Simulation summary

HISS gives BaCuCrAs2 (I-4m2) a D(E) averaged from about 0.2 eV below to about 0.2 eV above E<sub>F</sub> of 0.264 states/eV per atom, a spin polarization near E<sub>F</sub> of 99.99 % and a maximum atom-resolved spin moment of 3.512 Bohr magnetons.
r²SCAN gives phosphorus on the tellurium site (site 1 of 2) in Sn<sub>5</sub>Te<sub>6</sub> (C2/m, #12) (substituted fraction x = 1/18) a D(E) averaged from about 0.4 eV below to about 0.4 eV above E<sub>F</sub> of 0.476 states/eV per atom.
PBEsol predicts that the (0001) Fe<sub>3</sub>As surface (P6<sub>3</sub>/mmc, #194) (film thickness 8.4 Å) has a computed bandgap of 0.00 eV.
PET-MAD-S 1.6 (machine-learned potential) predicts that the (010) surface of Cu6Zn5Al (Cmmm) (18.9 Å film) has a surface formation energy of 1.35 J/m2.
B3PW91 gives a neutral vacancy on the oxygen sublattice (site 2 of 4) in SrCaU<sub>2</sub>O<sub>8</sub> (P2/m, #10) (supercell of 24 atoms) (remark: doubtful) a computed largest E<sub>g</sub> near the Fermi energy of 1.423 eV and a computed HOMO-LUMO energy gap ΔE<sub>HL</sub> of 1.423 eV.
r²SCAN gives the (10-10) Ga<sub>3</sub>As<sub>2</sub>Sb surface (P31m, #157) (film thickness 6.2 Å) a ⟨d<sub>NN</sub>⟩ of 2.475 Å, a height difference between the highest and lowest nuclei in the film of 4.776 Å and a min. internuclear distance of 2.415 Å.
r²SCAN gives Cu<sub>3</sub>NiV<sub>4</sub>O<sub>14</sub> (P1, #1) a compression modulus of 88 GPa.
MS1 predicts that Ba2AuP (Fm-3m) has an average electron effective mass of 0.17 m₀.
PBEsol predicts that KNaBeGeCl<sub>6</sub> (R3, #146) has a compression modulus of 13 GPa.
HSE06 predicts that the (100) HfTa<sub>2</sub>N surface (P4/nmm, #129) (film thickness 6.5 Å) has a vacuum work function of 3.79 eV.
r²SCAN-L predicts that arsenic on the aluminum site (next to 9 Al and 5 Ru) in Ru<sub>2</sub>Al<sub>3</sub> (I4/mmm, #139) (substituted fraction x = 1/27) (remark: doubtful: it includes the strain energy of another functional's geometry) has an energy of substitution of 0.76 eV.
PBEsol predicts that mercury on the zinc site (site 1 of 5) in MgZn<sub>5</sub>SeTe<sub>5</sub> (P1, #1) (substituted fraction x = 1/10) has an energy of substitution of 0.64 eV.
r²SCAN gives chlorine on the tellurium site (site 2 of 2) in Cd<sub>2</sub>Hg<sub>2</sub>SeTe<sub>3</sub> (Amm2, #38) (substituted fraction x = 1/12) a computed HOMO-LUMO energy gap ΔE<sub>HL</sub> of 0.000 eV.
r²SCAN+SOC predicts that Ti4VMo (Amm2) has a D(E) averaged from about 0.4 eV below to about 0.4 eV above E<sub>F</sub> of 1.494 states/eV per atom.
LDA predicts that the (11-20) surface of TiPtGa (P63/mmc) (8.7 Å film) has a D(E) averaged from about 0.2 eV below to about 0.2 eV above E<sub>F</sub> of 0.882 states/eV per atom.
r²SCAN gives the (0001) Fe<sub>6</sub>ZrGe<sub>4</sub> surface (R-3m, #166) (film thickness 13.1 Å) (remark: not the ground state) a vacuum work function of 5.15 eV.